DFT results

| Compound | Space group | Case | Functional | Result |
|---|---|---|---|---|
| YMgCo2Ge2 | P-3m1, trigonal | - | r²SCAN+SOC | orbital magnetic moment of yttrium with spins along c -0.008 μB; orbital magnetic moment of cobalt with spins along c 0.043 μB; orbital magnetic moment of yttrium with spins along the a axis -0.013 μB |
| LuCuS2 | P3m1, trigonal | mobile holes (h⁺) | HSE06+SOC | thermoelectric power at 600 K and a carrier density of 1e+18 cm⁻³ 664 uV/K; thermoelectric power at 600 K and a carrier density of 1e+19 cm⁻³ 466 uV/K; thermoelectric power at 600 K and a carrier density of 1e+20 cm⁻³ 274 uV/K; thermoelectric power at 600 K and a carrier density of 1e+21 cm⁻³ 107 uV/K |
| HfCo2RuB | P4/mmm | - | r²SCAN+SOC | magneto-crystalline anisotropy energy density K_MCA 0.075 MJ/m³; magnetic anisotropy energy (MAE) 0.014 meV per magnetic atom |
| Ti3CoAl3Ge2 | P-62m, hexagonal | - | r²SCAN+SOC | magneto-crystalline anisotropy energy density K_MCA -0.088 MJ/m³; magnetic anisotropy energy (MAE) -0.074 meV per magnetic atom |